Formula; Symmetry; Functional; Result
WTa2Si2C5; R3m; PET-OMAD-S (machine-learned potential); "modulus of rigidity (Hill average) 74.45 GPa; Young's modulus E in the Hill approximation 200.3 GPa; elastic tensor component C11 340.1 GPa; elastic tensor component C12 129.6 GPa; elastic tensor component C13 153.2 GPa; elastic tensor component C33 404.5 GPa"
Y3Pd3Al2Cd; Amm2; r2SCAN meta-GGA; "density 6.782 g cm⁻³; mean distance to the closest neighbouring atom 2.756 Å; lattice constant a 3.871 Å; b lattice parameter 12.64 Å; cell parameter along the c axis 7.527 Å; average nearest-neighbor distance at the 12-coordinate Al site 3.053 Å"